Crystal & System & Theory & Remark & Result \\
\hline
amorphous Si3N4 with 4.3 NH2 and 4.3 NH per nm² & reaction N-H* + BuCHCH2 → N-(BuCHCH2·H)* (BuCHCH2 = 1-hexene), 1.16 nm² cell & HSE06-D3(BJ)//r²SCAN+rVV10 & r2SCAN+rVV10 missed its lab check on barriers; its edge-sharing tetrahedra may be unusually reactive; one patch of a glass that a learned potential made; the slab has a lower form & E$_a$ from the adsorbed state 2.27 eV; E$_{TS}$ − E(separated reactants) 1.48 eV \\
Cu(111) (clean surface) & reaction HfCp2Cl2 → Hf(C5H5)Cl2* + C5H5* (HfCp2Cl2 = dichlorobis(cyclopentadienyl)hafnium), in-plane cell area 0.88 nm² & r²SCAN+rVV10 & this method missed its lab check on barriers; a higher saddle may lie on the way; crowded by its periodic images; the saddle covers only part of the step & E$_a$ from the adsorbed state 0.80 eV; E$_{TS}$ − E(separated reactants) -0.19 eV \\
crystalline SiO$_2$ in the α-cristobalite form, (101) face, with 4.9 F atoms/nm² & ligand transfer F* + AlCl(CH3)2 → CH3* + AlFCl(CH3), which hands CH3 to a top Si atom (originally bonded to 3 O and 1 F), 1.63 nm² slab cell & ωB97M-V//r²SCAN+rVV10 & r2SCAN+rVV10 missed its lab check on barriers; a higher saddle may lie on the way & intrinsic activation energy (relative to the adsorbed reactant) 0.90 eV; transition-state energy vs. reactants at infinite separation 0.30 eV; activation energy of the reverse reaction, measured from an intermediate 1.61 eV; E$_a$,overall (largest rise from any state to a later one, incl. desorption) 0.90 eV \\
Cl-terminated Ge(100)-(2×1) (one Cl per dimer atom) & etch step (*Ge)2(*GeCl)GeCl + H2O(g) + H2O(g) → (*Ge)2(*GeCl)Ge(OH) + HCl(g) + H2O(g) (H2O replacing Cl, with a second H2O as the proton's relay), A$_{cell}$ = 1.28 nm² & RPBE//r²SCAN+rVV10 & r2SCAN+rVV10 missed its lab check on barriers; a higher saddle may lie on the way; a lower path may exist; the saddle may be that of another motion & energy barrier from the adsorbed reactants to the transition state 0.59 eV; relative TS energy (separated reactants = 0) 0.79 eV; reverse activation barrier measured from an intermediate state 0.13 eV; effective activation energy E$_a$,eff (largest rise from any state to any subsequent state, desorption included) 0.79 eV \\
Mo(110) (clean surface) & reaction Ru(tmm)(CO)3 → Ru(tmm)(CO)2* + CO* (Ru(tmm)(CO)3 = tricarbonyl(trimethylenemethane)ruthenium), in-plane cell area 1.12 nm² & r²SCAN+rVV10 & this method missed its lab check on barriers; a lower path may exist; the adsorbed molecule has a nearly broken bond & E$_a$ from the adsorbed state 0.38 eV \\
amorphous WO3 with 4.1 OH per nm² (a model of tungsten's native oxide), carrying the product of Mo(CO)6 → Mo(CO)5* + CO & reaction Mo(CO)5* + H2 → Mo(CO)5(H2) (which leaves the surface), in-plane cell area 1.46 nm² & r²SCAN+rVV10 & not checked against measurements; one patch of a glass that a learned potential made; the precursor's own reaction is doubtful & E$_a$ from the adsorbed state 0.57 eV; E$_{TS}$ − E(separated reactants) 0.47 eV; reaction energy from the separated reactants to the adsorbed products -0.02 eV; reaction energy from the separated reactants to the separated products 0.58 eV; desorption energy E$_{des}$ of the gas-phase product 0.60 eV \\
otherwise Cl-covered Si(001)-2×1 with rebonded SB steps & reaction CH3* + H* → CH4(g) (recombinative desorption) at two neighbouring rebonded atoms at a step's foot (Ge-CH3 and Ge-H), 4.73 nm² cell & HSE06-D3(BJ)//r²SCAN+rVV10 & r2SCAN+rVV10 missed its lab check on barriers; a state with two lone dangling bonds may have a lower, spin-polarized form & barrier height 2.48 eV; reverse barrier from the adsorbed products 1.24 eV \\
native oxide of Co metal (wurtzite CoO(0001) model, 5.7 bridging OH groups per nm²) & reaction Ru(dmbd)(CO)3 → Ru(dmbd)(CO)2* + CO (Ru(dmbd)(CO)3 = tricarbonyl(2,3-dimethylbutadiene)ruthenium), in-plane cell area 1.40 nm² & r²SCAN+rVV10 & this method missed its lab check on barriers; a lower path may exist & E$_a$ from the adsorbed state 1.25 eV; E$_{TS}$ − E(separated reactants) 0.46 eV \\